DFT results

InGaZnO4:Sb (R3m, 25% substitution on the Ga site, [Sb] = 3.1×10²¹ cm⁻³), crystal with Ga and Zn in separate layers, periodic array of neutral dopants, at the undoped r2SCAN lattice, site symmetry m, no spin-orbit coupling | LAK on r2SCAN geometries (remark: not checked against measurements) | ⟨E⟩ of the Sb p level in the conduction band w.r.t. the valence band top: 3.86 eV | bottom of the Sb p level in the conduction band (above the valence band edge): 3.15 eV | Sb p level top in the CB, measured from the VBM: 4.67 eV | fractional occupation of the Sb p level in the CB: 0.0 % | share on Sb of the Sb p level in the conduction band: 37 %